Simulation summary

Within r2SCAN-L, hexagonal Fe6InSi (P-6m2) is found to have a volume per atom of 12.6 Å^3/atom.

Within TM, CrAu3 (Pm-3m) (+2% biaxial strain in the (001) plane, other dimensions held) is found to have a DOS near EF (about ±0.2 eV) of 0.449 states/eV per atom, an average Fermi velocity of 5.318 10⁵ m/s, a spin polarization near the Fermi level of 2.87 % and a maximum spin magnetic moment on a single atom of 3.815 μ_B.